Simulation summary

We ran r²SCAN on Hf3ZrPd12 (P4/mmm) and found that its average interband ε₂ between 800 and 2500 nm is 8.5.
When CaAg4In8 (I4/mmm) is calculated with r²SCAN, the average interband ε₂ between 800 and 2500 nm is 77.